Relaxed structures from a DFT study of Ru(acac)3 adsorbed on Al-terminated RuAl(100) precovered with 14.9 Al per nm²

They can include metastable forms and reference structures, such as a clean host or a free molecule. Learned potentials proposed many of the starting structures, and made any amorphous part.

A slab (Al96C15H21O6Ru55), relaxed in rev-vdW-DF2 with the first 72 atoms held:
193
Lattice="12.6974 0 0 0 12.6974 0 0 0 32.5" pbc="T T F"
Al 0 0 6
Al 4.233 0 6
Al 8.465 0 6
Al 2.116 2.116 6
Al 6.349 2.116 6
Al 10.581 2.116 6
Al 0 4.233 6
Al 4.233 4.233 6
Al 8.465 4.233 6
Al 2.116 6.349 6
Al 6.349 6.349 6
Al 10.581 6.349 6
Al 0 8.465 6
Al 4.233 8.465 6
Al 8.465 8.465 6
Al 2.116 10.581 6
Al 6.349 10.581 6
Al 10.581 10.581 6
Ru 2.116 0 7.496
Ru 6.349 0 7.496
Ru 10.581 0 7.496
Ru 0 2.116 7.496
Ru 4.233 2.116 7.496
Ru 8.465 2.116 7.496
Ru 2.116 4.233 7.496
Ru 6.349 4.233 7.496
Ru 10.581 4.233 7.496
Ru 0 6.349 7.496
Ru 4.233 6.349 7.496
Ru 8.465 6.349 7.496
Ru 2.116 8.465 7.496
Ru 6.349 8.465 7.496
Ru 10.581 8.465 7.496
Ru 0 10.581 7.496
Ru 4.233 10.581 7.496
Ru 8.465 10.581 7.496
Al 0 0 8.993
Al 4.233 0 8.993
Al 8.465 0 8.993
Al 2.116 2.116 8.993
Al 6.349 2.116 8.993
Al 10.581 2.116 8.993
Al 0 4.233 8.993
Al 4.233 4.233 8.993
Al 8.465 4.233 8.993
Al 2.116 6.349 8.993
Al 6.349 6.349 8.993
Al 10.581 6.349 8.993
Al 0 8.465 8.993
Al 4.233 8.465 8.993
Al 8.465 8.465 8.993
Al 2.116 10.581 8.993
Al 6.349 10.581 8.993
Al 10.581 10.581 8.993
Ru 2.116 0 10.489
Ru 6.349 0 10.489
Ru 10.581 0 10.489
Ru 0 2.116 10.489
Ru 4.233 2.116 10.489
Ru 8.465 2.116 10.489
Ru 2.116 4.233 10.489
Ru 6.349 4.233 10.489
Ru 10.581 4.233 10.489
Ru 0 6.349 10.489
Ru 4.233 6.349 10.489
Ru 8.465 6.349 10.489
Ru 2.116 8.465 10.489
Ru 6.349 8.465 10.489
Ru 10.581 8.465 10.489
Ru 0 10.581 10.489
Ru 4.233 10.581 10.489
Ru 8.465 10.581 10.489
Al 4.211 0.024 11.941
Al 6.331 2.136 11.938
Al 10.61 2.091 11.946
Al 0.02 4.21 11.937
Al 8.446 4.25 11.94
Al 2.136 6.328 11.932
Al 4.253 8.446 11.933
Al 2.087 10.614 11.946
Al 6.374 10.556 11.941
Al 8.495 12.664 11.947
Al 0.004 0.002 11.992
Al 2.115 2.113 11.984
Al 4.234 4.231 11.973
Al 6.353 6.348 11.978
Al 10.551 6.377 11.95
Al 8.471 8.463 11.994
Al 12.657 8.503 11.953
Al 10.583 10.572 11.998
Ru 8.478 2.099 13.426
Ru 10.583 4.223 13.429
Ru 12.69 6.359 13.411
Ru 2.108 8.474 13.41
Ru 4.231 10.584 13.42
Ru 6.361 12.69 13.421
Ru 2.121 4.233 13.547
Ru 4.234 6.346 13.54
Ru 2.119 0.016 13.584
Ru 0.007 2.127 13.583
Ru 4.235 2.123 13.554
Ru 6.347 4.235 13.551
Ru 8.456 6.341 13.573
Ru 6.338 8.454 13.557
Ru 0.004 10.602 13.619
Ru 8.459 10.566 13.595
Ru 10.595 12.694 13.579
Ru 10.563 8.463 13.652
Al 6.407 2.063 14.734
Al 8.509 4.16 14.739
Al 12.659 4.311 14.742
Al 2.066 6.404 14.73
Al 4.163 8.507 14.735
Al 4.303 12.655 14.743
Al 8.425 0.045 14.774
Al 10.537 2.153 14.788
Al 10.628 6.269 14.77
Al 0.067 8.402 14.764
Al 2.188 10.538 14.765
Al 6.281 10.62 14.758
Al 0.01 0.051 14.912
Al 2.135 2.138 14.909
Al 4.233 4.241 14.874
Al 6.332 6.34 14.898
Al 8.408 8.433 14.919
Al 10.569 10.601 14.881
Al 0.131 10.457 16.539
Al 4.409 1.99 16.574
Al 12.604 2.395 16.642
Al 6.486 4.082 16.581
Al 1.983 4.407 16.588
Al 8.575 6.087 16.633
Al 4.061 6.498 16.596
Al 10.726 8.303 16.617
Al 6.088 8.575 16.617
Al 8.278 10.723 16.61
Al 2.367 12.591 16.643
Al 6.351 0.004 16.676
Al 8.448 2.117 16.7
Al 10.579 4.222 16.669
Al 0.013 6.359 16.706
Al 2.096 8.48 16.69
Al 4.222 10.575 16.691
Al 10.316 0.095 16.804
Al 0.055 0.126 17.935
Al 8.35 8.337 17.978
Al 2.215 2.197 18.111
Al 4.241 4.238 18.096
Al 6.282 6.298 18.12
Al 10.539 10.443 18.216
O 12.036 10.201 19.36
H 2.144 10.514 19.622
H 6.958 10.554 19.744
H 10.888 2.153 19.793
O 9.599 10.151 19.777
C 8.591 9.128 19.891
C 0.084 12.446 19.995
H 1.034 0.25 20.242
C 0.132 10.954 20.173
H 6.495 8.974 20.436
C 7.29 9.735 20.402
C 1.459 10.327 20.473
H 12.429 2.396 20.634
H 8.247 7.123 20.612
C 9.028 7.888 20.561
H 1.347 9.243 20.606
C 11.661 0.379 20.684
C 11.469 1.863 20.689
H 11.325 5.666 20.853
C 10.262 7.517 21.056
O 11.311 8.295 21.228
Ru 11.095 10.292 21.223
O 10.809 12.352 21.266
H 9.621 5.465 21.352
H 7.444 10.135 21.418
H 1.9 10.763 21.378
C 10.516 6.09 21.472
H 10.901 2.171 21.576
H 10.855 6.051 22.52
O 9.687 10.158 22.615
O 12.492 10.347 22.729
C 9.822 9.831 23.852
C 12.288 10.021 23.948
H 7.984 8.763 24.047
H 1.534 9.244 24.392
C 11.041 9.723 24.523
H 7.885 10.47 24.508
C 8.521 9.575 24.562
H 1.339 10.967 24.75
C 0.835 9.99 24.798
H 8.674 9.302 25.613
H 11.018 9.45 25.576
H 0.617 9.748 25.844

A slab (Al96C15H21O6Ru55), relaxed in rev-vdW-DF2 with the first 72 atoms held:
193
Lattice="12.6974 0 0 0 12.6974 0 0 0 32.5" pbc="T T F"
Al 0 0 6
Al 4.233 0 6
Al 8.465 0 6
Al 2.116 2.116 6
Al 6.349 2.116 6
Al 10.581 2.116 6
Al 0 4.233 6
Al 4.233 4.233 6
Al 8.465 4.233 6
Al 2.116 6.349 6
Al 6.349 6.349 6
Al 10.581 6.349 6
Al 0 8.465 6
Al 4.233 8.465 6
Al 8.465 8.465 6
Al 2.116 10.581 6
Al 6.349 10.581 6
Al 10.581 10.581 6
Ru 2.116 0 7.496
Ru 6.349 0 7.496
Ru 10.581 0 7.496
Ru 0 2.116 7.496
Ru 4.233 2.116 7.496
Ru 8.465 2.116 7.496
Ru 2.116 4.233 7.496
Ru 6.349 4.233 7.496
Ru 10.581 4.233 7.496
Ru 0 6.349 7.496
Ru 4.233 6.349 7.496
Ru 8.465 6.349 7.496
Ru 2.116 8.465 7.496
Ru 6.349 8.465 7.496
Ru 10.581 8.465 7.496
Ru 0 10.581 7.496
Ru 4.233 10.581 7.496
Ru 8.465 10.581 7.496
Al 0 0 8.993
Al 4.233 0 8.993
Al 8.465 0 8.993
Al 2.116 2.116 8.993
Al 6.349 2.116 8.993
Al 10.581 2.116 8.993
Al 0 4.233 8.993
Al 4.233 4.233 8.993
Al 8.465 4.233 8.993
Al 2.116 6.349 8.993
Al 6.349 6.349 8.993
Al 10.581 6.349 8.993
Al 0 8.465 8.993
Al 4.233 8.465 8.993
Al 8.465 8.465 8.993
Al 2.116 10.581 8.993
Al 6.349 10.581 8.993
Al 10.581 10.581 8.993
Ru 2.116 0 10.489
Ru 6.349 0 10.489
Ru 10.581 0 10.489
Ru 0 2.116 10.489
Ru 4.233 2.116 10.489
Ru 8.465 2.116 10.489
Ru 2.116 4.233 10.489
Ru 6.349 4.233 10.489
Ru 10.581 4.233 10.489
Ru 0 6.349 10.489
Ru 4.233 6.349 10.489
Ru 8.465 6.349 10.489
Ru 2.116 8.465 10.489
Ru 6.349 8.465 10.489
Ru 10.581 8.465 10.489
Ru 0 10.581 10.489
Ru 4.233 10.581 10.489
Ru 8.465 10.581 10.489
Al 4.209 0.024 11.937
Al 10.598 2.087 11.945
Al 0.025 4.207 11.938
Al 8.431 4.252 11.949
Al 10.559 6.369 11.933
Al 12.687 8.487 11.939
Al 2.088 10.6 11.943
Al 6.372 10.561 11.935
Al 8.488 12.687 11.943
Al 2.115 2.116 11.982
Al 6.328 2.151 11.952
Al 4.24 4.241 11.997
Al 2.151 6.326 11.952
Al 6.34 6.344 11.996
Al 4.253 8.429 11.95
Al 8.462 8.465 11.97
Al 10.585 10.587 11.98
Al 12.692 12.693 11.984
Ru 6.347 0.009 13.423
Ru 8.457 2.126 13.446
Ru 10.579 4.232 13.41
Ru 0.002 6.345 13.422
Ru 2.122 8.458 13.44
Ru 4.232 10.582 13.407
Ru 10.586 8.47 13.533
Ru 8.473 10.587 13.547
Ru 2.106 0.006 13.562
Ru 0.005 2.104 13.562
Ru 4.225 2.117 13.556
Ru 2.122 4.222 13.565
Ru 6.345 4.248 13.632
Ru 8.462 6.352 13.56
Ru 6.352 8.467 13.565
Ru 12.686 10.578 13.581
Ru 10.579 12.684 13.584
Ru 4.25 6.34 13.652
Al 10.534 2.17 14.745
Al 12.639 4.269 14.738
Al 10.632 6.302 14.733
Al 2.173 10.535 14.744
Al 6.3 10.644 14.733
Al 4.273 12.641 14.743
Al 8.41 0.051 14.759
Al 6.381 2.063 14.781
Al 8.533 4.198 14.78
Al 2.053 6.383 14.764
Al 0.042 8.411 14.754
Al 4.193 8.542 14.77
Al 8.483 8.476 14.825
Al 2.115 2.111 14.92
Al 4.214 4.188 14.922
Al 6.387 6.382 14.945
Al 10.575 10.562 14.925
Al 12.694 12.692 14.903
Al 10.428 0.163 16.623
Al 12.522 2.255 16.605
Al 8.653 6.279 16.604
Al 12.686 6.356 16.641
Al 4.088 6.496 16.623
Al 10.697 8.301 16.626
Al 2.118 8.451 16.649
Al 6.273 8.676 16.591
Al 0.182 10.42 16.628
Al 8.321 10.716 16.607
Al 2.255 12.527 16.605
Al 4.365 1.863 16.678
Al 8.474 2.115 16.682
Al 6.544 4.075 16.73
Al 10.578 4.247 16.68
Al 1.886 4.363 16.654
Al 4.248 10.588 16.697
Al 6.359 12.68 16.67
Al 4.148 4.117 18.031
Al 2.047 2.058 18.108
Al 6.396 6.452 18.061
Al 10.617 10.584 18.081
Al 12.695 12.695 18.142
Al 8.544 8.635 18.392
H 11.759 7.463 19.323
H 2.876 6.381 19.373
H 3.378 9.538 19.548
H 8.481 11.914 19.637
H 6.719 11.968 19.789
O 4.159 4.154 19.85
O 9.257 7.461 19.925
O 7.473 9.446 19.867
H 12.122 5.839 20.002
C 3.695 6.45 20.1
C 10.04 6.418 20.081
C 11.503 6.738 20.113
Ru 7.238 7.415 20.23
H 8.81 2.591 20.27
H 7.044 2.913 20.279
H 10.349 4.35 20.319
C 9.578 5.121 20.269
C 7.648 11.758 20.347
H 2.1 8.578 20.358
C 3.146 8.905 20.425
C 8.25 4.675 20.499
C 4.11 7.751 20.474
C 4.239 5.254 20.561
O 7.211 5.412 20.595
C 8.011 3.2 20.714
O 5.316 8.05 20.753
C 7.64 10.34 20.825
H 11.743 7.217 21.079
H 7.746 12.47 21.176
H 3.286 9.535 21.316
H 7.972 2.986 21.796
H 5.49 4.294 22.022
C 4.743 5.09 21.961
C 7.791 10.042 22.17
O 7.663 7.642 22.28
H 5.16 6.025 22.354
H 3.878 4.807 22.587
C 7.846 8.777 22.82
H 7.916 10.907 22.822
C 8.172 8.747 24.294
H 9.215 8.418 24.426
H 7.532 8.011 24.797
H 8.056 9.729 24.769

A slab (Al96C15H21O6Ru55), relaxed in rev-vdW-DF2 with the first 72 atoms held:
193
Lattice="12.6974 0 0 0 12.6974 0 0 0 32.5" pbc="T T F"
Al 0 0 6
Al 4.233 0 6
Al 8.465 0 6
Al 2.116 2.116 6
Al 6.349 2.116 6
Al 10.581 2.116 6
Al 0 4.233 6
Al 4.233 4.233 6
Al 8.465 4.233 6
Al 2.116 6.349 6
Al 6.349 6.349 6
Al 10.581 6.349 6
Al 0 8.465 6
Al 4.233 8.465 6
Al 8.465 8.465 6
Al 2.116 10.581 6
Al 6.349 10.581 6
Al 10.581 10.581 6
Ru 2.116 0 7.496
Ru 6.349 0 7.496
Ru 10.581 0 7.496
Ru 0 2.116 7.496
Ru 4.233 2.116 7.496
Ru 8.465 2.116 7.496
Ru 2.116 4.233 7.496
Ru 6.349 4.233 7.496
Ru 10.581 4.233 7.496
Ru 0 6.349 7.496
Ru 4.233 6.349 7.496
Ru 8.465 6.349 7.496
Ru 2.116 8.465 7.496
Ru 6.349 8.465 7.496
Ru 10.581 8.465 7.496
Ru 0 10.581 7.496
Ru 4.233 10.581 7.496
Ru 8.465 10.581 7.496
Al 0 0 8.993
Al 4.233 0 8.993
Al 8.465 0 8.993
Al 2.116 2.116 8.993
Al 6.349 2.116 8.993
Al 10.581 2.116 8.993
Al 0 4.233 8.993
Al 4.233 4.233 8.993
Al 8.465 4.233 8.993
Al 2.116 6.349 8.993
Al 6.349 6.349 8.993
Al 10.581 6.349 8.993
Al 0 8.465 8.993
Al 4.233 8.465 8.993
Al 8.465 8.465 8.993
Al 2.116 10.581 8.993
Al 6.349 10.581 8.993
Al 10.581 10.581 8.993
Ru 2.116 0 10.489
Ru 6.349 0 10.489
Ru 10.581 0 10.489
Ru 0 2.116 10.489
Ru 4.233 2.116 10.489
Ru 8.465 2.116 10.489
Ru 2.116 4.233 10.489
Ru 6.349 4.233 10.489
Ru 10.581 4.233 10.489
Ru 0 6.349 10.489
Ru 4.233 6.349 10.489
Ru 8.465 6.349 10.489
Ru 2.116 8.465 10.489
Ru 6.349 8.465 10.489
Ru 10.581 8.465 10.489
Ru 0 10.581 10.489
Ru 4.233 10.581 10.489
Ru 8.465 10.581 10.489
Al 6.322 2.142 11.942
Al 10.618 2.098 11.947
Al 8.445 4.256 11.941
Al 2.139 6.327 11.94
Al 10.563 6.37 11.943
Al 4.253 8.445 11.939
Al 12.673 8.479 11.938
Al 2.097 10.614 11.947
Al 6.37 10.565 11.94
Al 8.48 12.672 11.936
Al 0.011 0.01 11.994
Al 4.198 0.027 11.954
Al 2.109 2.106 12
Al 0.022 4.197 11.953
Al 4.235 4.232 11.985
Al 6.347 6.346 11.977
Al 8.472 8.469 11.977
Al 10.576 10.576 11.979
Ru 6.345 0.002 13.426
Ru 8.465 2.119 13.412
Ru 10.589 4.225 13.436
Ru -0.001 6.343 13.427
Ru 2.119 8.463 13.422
Ru 4.229 10.589 13.431
Ru 8.465 6.356 13.542
Ru 6.36 8.466 13.536
Ru 12.688 10.573 13.533
Ru 10.576 12.692 13.53
Ru 2.104 0.005 13.649
Ru 4.231 2.125 13.581
Ru 2.122 4.228 13.552
Ru 6.343 4.245 13.575
Ru 4.242 6.346 13.57
Ru 10.575 8.473 13.581
Ru 8.472 10.576 13.569
Ru 0.007 2.102 13.662
Al 8.414 0.051 14.744
Al 6.414 2.072 14.75
Al 8.518 4.194 14.748
Al 2.07 6.393 14.748
Al 0.05 8.411 14.745
Al 4.202 8.521 14.742
Al 6.299 10.622 14.75
Al 10.498 2.148 14.766
Al 12.663 4.301 14.781
Al 10.619 6.294 14.753
Al 2.151 10.506 14.76
Al 4.299 12.653 14.781
Al 2.149 2.149 14.928
Al 4.223 4.244 14.913
Al 6.367 6.372 14.891
Al 8.455 8.459 14.901
Al 10.589 10.598 14.913
Al 12.643 12.636 14.914
Al 4.464 2.016 16.646
Al 12.506 2.251 16.614
Al 6.494 4.115 16.581
Al 4.111 6.513 16.581
Al 10.717 8.315 16.598
Al 8.307 10.726 16.599
Al 2.258 12.466 16.64
Al 10.342 0.152 16.656
Al 8.447 2.143 16.703
Al 10.574 4.234 16.691
Al 1.98 4.471 16.71
Al 8.619 6.203 16.653
Al 12.676 6.353 16.683
Al 2.146 8.45 16.651
Al 6.206 8.626 16.655
Al 0.152 10.338 16.658
Al 4.245 10.57 16.692
Al 6.356 12.692 16.687
Al 2.154 2.098 17.961
Al 12.614 12.596 17.992
Al 4.29 4.321 18.135
Al 6.346 6.353 18.137
Al 10.548 10.563 18.084
Al 8.477 8.482 18.151
H 0.756 8.542 19.332
H 4.714 0.653 19.527
H 12.12 3.194 19.737
O 12.671 0.431 19.75
C 1.941 1.872 20.053
H 12.05 7.778 20.152
H 2.183 2.916 20.323
C 0.205 8.457 20.285
C 0.527 1.5 20.395
H 4.675 2.2 20.382
C 4.399 1.139 20.47
C 2.925 0.965 20.646
C 12.26 2.614 20.672
C 12.479 9.823 20.75
O 0.714 10.709 20.711
H 11.286 2.214 20.98
H 0.904 8.028 21.021
H 10.475 9.187 21.055
H 8.634 11.761 21.095
C 11.149 10.037 21.155
H 4.934 0.659 21.3
O 2.531 12.687 21.341
H 12.644 3.286 21.449
C 10.595 11.205 21.724
Ru 0.513 12.47 21.671
C 9.11 11.269 21.961
O 11.242 12.264 22.046
H 8.665 10.272 22.063
H 8.894 11.875 22.851
O 0.445 1.377 22.985
O 0.93 11.317 23.246
C 0.43 1.315 24.261
C 0.844 11.587 24.499
H 12.015 3.112 24.607
H 1.075 3.322 24.647
C 0.257 2.649 24.944
C 0.58 0.152 25.033
H 0.356 9.61 25.151
H 2.083 9.995 25.213
C 1.078 10.403 25.397
H 0.245 2.557 26.036
H 0.544 0.25 26.116
H 0.982 10.667 26.457

A slab (Al96C15H21O6Ru55), relaxed in rev-vdW-DF2 with the first 72 atoms held:
193
Lattice="12.6974 0 0 0 12.6974 0 0 0 32.5" pbc="T T F"
Al 0 0 6
Al 4.233 0 6
Al 8.465 0 6
Al 2.116 2.116 6
Al 6.349 2.116 6
Al 10.581 2.116 6
Al 0 4.233 6
Al 4.233 4.233 6
Al 8.465 4.233 6
Al 2.116 6.349 6
Al 6.349 6.349 6
Al 10.581 6.349 6
Al 0 8.465 6
Al 4.233 8.465 6
Al 8.465 8.465 6
Al 2.116 10.581 6
Al 6.349 10.581 6
Al 10.581 10.581 6
Ru 2.116 0 7.496
Ru 6.349 0 7.496
Ru 10.581 0 7.496
Ru 0 2.116 7.496
Ru 4.233 2.116 7.496
Ru 8.465 2.116 7.496
Ru 2.116 4.233 7.496
Ru 6.349 4.233 7.496
Ru 10.581 4.233 7.496
Ru 0 6.349 7.496
Ru 4.233 6.349 7.496
Ru 8.465 6.349 7.496
Ru 2.116 8.465 7.496
Ru 6.349 8.465 7.496
Ru 10.581 8.465 7.496
Ru 0 10.581 7.496
Ru 4.233 10.581 7.496
Ru 8.465 10.581 7.496
Al 0 0 8.993
Al 4.233 0 8.993
Al 8.465 0 8.993
Al 2.116 2.116 8.993
Al 6.349 2.116 8.993
Al 10.581 2.116 8.993
Al 0 4.233 8.993
Al 4.233 4.233 8.993
Al 8.465 4.233 8.993
Al 2.116 6.349 8.993
Al 6.349 6.349 8.993
Al 10.581 6.349 8.993
Al 0 8.465 8.993
Al 4.233 8.465 8.993
Al 8.465 8.465 8.993
Al 2.116 10.581 8.993
Al 6.349 10.581 8.993
Al 10.581 10.581 8.993
Ru 2.116 0 10.489
Ru 6.349 0 10.489
Ru 10.581 0 10.489
Ru 0 2.116 10.489
Ru 4.233 2.116 10.489
Ru 8.465 2.116 10.489
Ru 2.116 4.233 10.489
Ru 6.349 4.233 10.489
Ru 10.581 4.233 10.489
Ru 0 6.349 10.489
Ru 4.233 6.349 10.489
Ru 8.465 6.349 10.489
Ru 2.116 8.465 10.489
Ru 6.349 8.465 10.489
Ru 10.581 8.465 10.489
Ru 0 10.581 10.489
Ru 4.233 10.581 10.489
Ru 8.465 10.581 10.489
Al 4.211 0.008 11.937
Al 6.333 2.136 11.938
Al 10.6 2.105 11.948
Al 0.009 4.207 11.944
Al 8.449 4.255 11.949
Al 2.149 6.33 11.945
Al 10.557 6.368 11.946
Al 12.676 8.486 11.941
Al 2.099 10.602 11.943
Al 6.371 10.558 11.947
Al 8.483 12.681 11.943
Al 0.005 0.007 11.979
Al 2.106 2.112 11.977
Al 4.231 4.24 11.976
Al 6.347 6.356 11.989
Al 4.258 8.435 11.954
Al 8.463 8.465 11.988
Al 10.579 10.579 11.977
Ru 6.349 0.007 13.436
Ru 8.453 2.131 13.449
Ru -0.001 6.351 13.418
Ru 2.122 8.459 13.433
Ru 4.23 10.574 13.434
Ru 10.592 0.001 13.538
Ru 4.224 2.104 13.52
Ru 2.115 4.224 13.533
Ru 6.34 4.242 13.543
Ru 10.573 4.237 13.453
Ru 12.696 10.589 13.542
Ru 2.108 0.01 13.575
Ru 0.007 2.116 13.591
Ru 4.249 6.336 13.633
Ru 8.464 6.351 13.574
Ru 6.357 8.455 13.587
Ru 10.575 8.474 13.571
Ru 8.478 10.578 13.569
Al 8.438 0.055 14.742
Al 6.304 10.631 14.744
Al 4.272 12.644 14.748
Al 6.372 2.09 14.761
Al 10.524 2.154 14.756
Al 8.484 4.198 14.802
Al 12.66 4.294 14.764
Al 10.642 6.311 14.765
Al 2.043 6.38 14.754
Al 0.051 8.425 14.752
Al 4.186 8.521 14.784
Al 2.153 10.529 14.757
Al 2.127 2.129 14.911
Al 4.224 4.174 14.857
Al 6.391 6.333 14.921
Al 8.474 8.466 14.92
Al 10.6 10.599 14.897
Al 12.689 12.687 14.904
Al 4.069 6.376 16.544
Al 4.343 1.939 16.599
Al 12.53 2.26 16.61
Al 2.008 4.371 16.64
Al 10.741 8.326 16.613
Al 8.328 10.755 16.587
Al 2.26 12.524 16.627
Al 6.348 12.69 16.59
Al 10.437 0.167 16.655
Al 8.468 2.111 16.69
Al 10.58 4.223 16.666
Al 8.704 6.224 16.713
Al 0.018 6.359 16.725
Al 2.126 8.435 16.675
Al 6.24 8.695 16.659
Al 0.17 10.427 16.665
Al 4.218 10.572 16.7
Al 6.406 3.932 16.85
Al 6.37 6.346 17.973
Al 2.068 2.091 18.095
Al 8.524 8.561 18.148
Al 10.579 10.592 18.129
Al 0.002 0.008 18.178
Al 4.15 4.005 18.382
H 5.036 0.832 19.214
H 6.499 1.83 19.264
H 3.732 8.381 19.294
O 3.623 5.515 19.445
H 12.307 4.452 19.639
C 5.77 1.297 19.9
C 5.777 6.608 20.004
H 6.133 7.656 20.017
C 4.284 6.5 20.115
C 3.525 7.788 20.208
O 4.567 3.327 20.252
H 2.441 7.613 20.26
H 6.283 0.501 20.453
H 8.392 5.107 20.469
C 12.301 4.245 20.725
C 5.078 2.247 20.814
H 12.284 3.151 20.838
H 8.385 6.835 20.844
O 1.929 4.164 21.029
C 6.476 5.847 21.017
H 3.854 8.374 21.077
H 11.395 4.683 21.16
C 7.965 5.866 21.15
C 0.86 4.81 21.33
Ru 3.805 4.84 21.41
O 5.811 5.127 21.82
C 0.795 5.957 22.136
C 4.964 1.957 22.17
H 8.258 5.615 22.178
H 12.5 6.364 22.324
H 5.405 1.006 22.466
O 3.114 6.332 22.63
C 1.871 6.606 22.767
O 3.827 3.852 23.138
C 4.343 2.679 23.214
H 1.955 8.699 23.207
C 1.595 7.772 23.681
H 0.527 7.881 23.903
C 4.242 2.051 24.578
H 2.157 7.645 24.617
H 4.849 1.143 24.662
H 3.191 1.792 24.78
H 4.55 2.778 25.341

A slab (Al96C15H21O6Ru55), relaxed in rev-vdW-DF2 with the first 72 atoms held:
193
Lattice="12.6974 0 0 0 12.6974 0 0 0 32.5" pbc="T T F"
Al 0 0 6
Al 4.233 0 6
Al 8.465 0 6
Al 2.116 2.116 6
Al 6.349 2.116 6
Al 10.581 2.116 6
Al 0 4.233 6
Al 4.233 4.233 6
Al 8.465 4.233 6
Al 2.116 6.349 6
Al 6.349 6.349 6
Al 10.581 6.349 6
Al 0 8.465 6
Al 4.233 8.465 6
Al 8.465 8.465 6
Al 2.116 10.581 6
Al 6.349 10.581 6
Al 10.581 10.581 6
Ru 2.116 0 7.496
Ru 6.349 0 7.496
Ru 10.581 0 7.496
Ru 0 2.116 7.496
Ru 4.233 2.116 7.496
Ru 8.465 2.116 7.496
Ru 2.116 4.233 7.496
Ru 6.349 4.233 7.496
Ru 10.581 4.233 7.496
Ru 0 6.349 7.496
Ru 4.233 6.349 7.496
Ru 8.465 6.349 7.496
Ru 2.116 8.465 7.496
Ru 6.349 8.465 7.496
Ru 10.581 8.465 7.496
Ru 0 10.581 7.496
Ru 4.233 10.581 7.496
Ru 8.465 10.581 7.496
Al 0 0 8.993
Al 4.233 0 8.993
Al 8.465 0 8.993
Al 2.116 2.116 8.993
Al 6.349 2.116 8.993
Al 10.581 2.116 8.993
Al 0 4.233 8.993
Al 4.233 4.233 8.993
Al 8.465 4.233 8.993
Al 2.116 6.349 8.993
Al 6.349 6.349 8.993
Al 10.581 6.349 8.993
Al 0 8.465 8.993
Al 4.233 8.465 8.993
Al 8.465 8.465 8.993
Al 2.116 10.581 8.993
Al 6.349 10.581 8.993
Al 10.581 10.581 8.993
Ru 2.116 0 10.489
Ru 6.349 0 10.489
Ru 10.581 0 10.489
Ru 0 2.116 10.489
Ru 4.233 2.116 10.489
Ru 8.465 2.116 10.489
Ru 2.116 4.233 10.489
Ru 6.349 4.233 10.489
Ru 10.581 4.233 10.489
Ru 0 6.349 10.489
Ru 4.233 6.349 10.489
Ru 8.465 6.349 10.489
Ru 2.116 8.465 10.489
Ru 6.349 8.465 10.489
Ru 10.581 8.465 10.489
Ru 0 10.581 10.489
Ru 4.233 10.581 10.489
Ru 8.465 10.581 10.489
Al 4.211 0.015 11.931
Al 6.315 2.143 11.924
Al 8.444 4.275 11.934
Al 10.557 6.356 11.933
Al 12.681 8.484 11.929
Al 2.102 10.602 11.936
Al 6.374 10.558 11.948
Al 8.494 12.657 11.945
Al -0.001 0.013 11.996
Al 2.086 2.125 11.996
Al 10.626 2.087 11.955
Al 0.03 4.193 11.963
Al 4.228 4.257 11.995
Al 2.149 6.312 11.955
Al 6.338 6.346 11.997
Al 4.261 8.441 11.952
Al 8.455 8.474 11.983
Al 10.576 10.587 11.979
Ru 8.44 2.122 13.346
Ru 6.346 0.023 13.419
Ru 10.572 4.221 13.442
Ru 12.694 6.342 13.411
Ru 2.117 8.461 13.416
Ru 4.235 10.612 13.438
Ru 4.23 2.127 13.476
Ru 10.574 8.46 13.521
Ru 0.006 10.578 13.543
Ru 2.131 0.006 13.566
Ru 6.356 4.209 13.6
Ru 4.239 6.332 13.633
Ru 8.46 6.351 13.553
Ru 6.358 8.461 13.583
Ru 8.471 10.597 13.604
Ru 10.587 12.682 13.602
Ru 12.688 2.106 13.661
Ru 2.131 4.213 13.666
Al 10.627 6.313 14.745
Al 0.03 8.407 14.737
Al 4.183 8.554 14.732
Al 2.163 10.527 14.746
Al 6.299 10.655 14.744
Al 4.291 0.025 14.78
Al 8.395 0.121 14.777
Al 6.371 2.05 14.803
Al 10.429 2.155 14.763
Al 8.517 4.163 14.759
Al 12.624 4.304 14.779
Al 2.041 6.419 14.765
Al 2.187 2.07 14.925
Al 6.379 6.334 14.921
Al 8.486 8.457 14.893
Al 10.609 10.525 14.884
Al 0.046 12.652 14.914
Al 4.278 4.159 14.956
Al 10.483 0.059 16.476
Al 4.093 6.615 16.549
Al 12.405 2.211 16.553
Al 6.559 4.065 16.615
Al 1.975 4.374 16.576
Al 8.664 6.216 16.634
Al 6.217 8.624 16.579
Al 0.172 10.379 16.609
Al 8.349 10.73 16.568
Al 10.585 4.262 16.678
Al 0.012 6.343 16.725
Al 10.743 8.266 16.677
Al 2.1 8.461 16.66
Al 4.273 10.58 16.667
Al 2.303 12.429 16.711
Al 6.349 12.674 16.671
Al 8.518 2.128 16.866
Al 4.423 2.018 16.994
Al 1.908 2.035 17.972
Al 4.251 4.476 18.023
Al 6.373 6.373 18.015
Al 10.601 10.562 18.099
Al 12.647 12.621 18.059
Al 8.447 8.491 18.156
O 8.823 1.591 18.629
H 6.365 1.702 18.665
C 6.704 0.783 19.156
C 8.085 0.798 19.366
H 12.403 3.697 19.641
C 5.645 0.122 19.841
O 2.033 2.403 19.779
Ru 4.111 2.717 19.776
H 6.46 10.81 19.845
O 4.501 0.686 19.93
H 12.071 2.002 20.007
O 3.533 4.718 19.967
H 3.325 7.381 20.053
O 6.05 3.232 20.17
H 9.86 12.659 20.22
C 12.497 2.93 20.43
H 8.448 3.803 20.432
H 4.748 10.963 20.374
C 5.742 11.43 20.404
C 8.8 0.093 20.476
C 4.212 5.57 20.72
H 8.356 11.814 20.705
C 1.236 2.732 20.786
C 6.391 4.308 20.759
C 3.463 6.832 21.004
C 7.846 4.393 21.138
C 5.532 5.398 21.094
H 8.202 5.432 21.148
H 11.908 3.236 21.303
H 8.737 0.715 21.388
H 2.458 6.601 21.388
H 6.064 11.472 21.458
H 5.99 6.213 21.656
H 3.998 7.478 21.711
O 4.063 2.666 21.916
C 1.678 2.874 22.089
H 7.984 3.969 22.148
C 3.003 2.778 22.6
H 0.899 3.085 22.82
C 3.197 2.824 24.097
H 4.027 3.503 24.337
H 3.483 1.821 24.451
H 2.292 3.137 24.631
